{"formula": "clean ruthenium (0001) surface", "case": "bis(ethylcyclopentadienyl)ruthenium adsorbed on a full inhibitor layer of phenol (bound by phenol → C6H5O* + ½ H2; 2.5 per nm²), 1.57 nm² cell, gas at 10 Pa", "xc": "transition-state theory on r2SCAN+rVV10", "remark": "not checked against measurements; with estimated vibrations", "log10 of the equilibrium fractional coverage by the intact molecule, ignoring reactions (250 °C)": -6.0}
{"formula": "clean TiN (100) facet", "case": "reaction Y(MeCp)3 → C18H20Y* + H* (by C-H scission, on the surface's metal atoms; Y(MeCp)3 = tris(methylcyclopentadienyl)yttrium) at a full inhibitor layer of butanethiol (bound by BuSH → C4H9S* + ½ H2; 5.6 per nm²), 1.78 nm² cell, gas at 10 Pa", "xc": "transition-state theory on r2SCAN+rVV10", "remark": "not checked against measurements; from a constrained structure, not a true saddle; its electronic state is in doubt; the inhibitors move aside, over an unknown barrier; the reference layer relaxed to a lower form; with estimated vibrations", "log10 of the prefactor of the reaction from the adsorbed state in s⁻¹ (250 °C)": 13.3, "log10 of the rate constant of the reaction from the adsorbed state in s⁻¹ (250 °C)": -38.3}